formula & symmetry & system & functional & remark & ¹³⁹La Fermi contact hyperfine coupling [MHz] & anisotropic HF constant b of ¹³⁹La (defined by A∥ = a + 2b) [MHz] \\
\hline
hexagonal La2O3 & - & Zn_La defect, charge 0, spin 1/2, about Cs symmetry, nucleus: La with 7 O at 2.32 to 2.84 Å, 5.28 Å from the atom with the most spin, mean of 2 alike & DD-PBE0 on HSE06 geometries & a lower, rearranged state exists; the isotropic part lacks core polarization & 2.34 & 0.88 \\
ordered Hf0.5Zr0.5O2 & Pc, monoclinic & La_Hf-Ga_Hf pair, polar orthorhombic phase, Hf and Zr in alternate (001) planes, charge -1, spin 1/2, about C1 symmetry, nucleus: La with 8 O at 2.31 to 2.93 Å, part of the defect, 4.48 Å from the atom with the most spin & r²SCAN on HSE06 geometries & this charge is never the stable one; the isotropic part lacks core polarization & 93.8 & 25.0 \\
ferroelectric orthorhombic HfO2 & - & Ta_Hf-La_Hf pair, charge +1, spin 1/2, about C1 symmetry, nucleus: La with 8 O at 2.29 to 2.91 Å, part of the defect, 2.31 Å from the atom with the most spin & r²SCAN on HSE06 geometries & a lower, rearranged state exists; the electron may be partly the host's own; the isotropic part lacks core polarization & 137 & 49.6 \\
monoclinic ZrO2 & P21/c & La on Zr's site next to N on O's site, charge -1, spin 1/2, on the O site with 4 Zr at a mean 2.21 Å, about C1 symmetry, nucleus: La with 6 O at 2.24 to 2.46 Å and 1 N at 2.44 Å, part of the defect, 2.44 Å from the atom with the most spin & DD-PBE0 on HSE06 geometries & this charge is never the stable one; the isotropic part lacks core polarization & 154 & 70.0 \\
zircon-type O4SiZr & - & La_Zr-La_Zr pair, charge +2, spin 2, about C2 symmetry, nucleus: La with 8 O at 2.30 to 2.73 Å, part of the defect, 4.85 Å from the atom with the most spin, mean of 2 alike & HSE06 & the defect's images may have set the spin's place; the isotropic part lacks core polarization & 3.22 & -2.63 \\
α-Al2O3 & R-3c, rhombohedral & Zr_Al-La_Al pair, charge +2, spin 1/2, about C1 symmetry, nucleus: La with 11 O at 2.13 to 3.07 Å, part of the defect, 4.13 Å from the atom with the most spin & HSE06 & the isotropic part lacks core polarization & 44.5 & 48.0 \\
hafnon (HfO4Si) & - & Y_Hf-La_Hf pair, charge 0, spin 1, about C1 symmetry, nucleus: La with 8 O at 2.29 to 2.48 Å, part of the defect, 4.84 Å from the atom with the most spin & PBEsol on HSE06 geometries & the defect's images may have set the spin's place; the isotropic part lacks core polarization & 5.59 & 19.1 \\